Calculated properties

BiGa2AlP4 (Pm) | DFT (PBE) | average distance from the Bi site to its 4 nearest neighbors: 2.755 angstrom
InAl2AsBi2 (Cm, monoclinic) | DFT (r2SCAN) | average distance from the Bi site to its 4 nearest neighbors: 2.794 angstrom
Bi2AlCuP2 (C2, monoclinic) | DFT (PBEsol) | average distance from the Bi site to its 4 nearest neighbors: 2.758 angstrom
AlBiPAs (Cc, monoclinic) | DFT (PBEsol) | average distance from the Bi site to its 4 nearest neighbors: 2.813 angstrom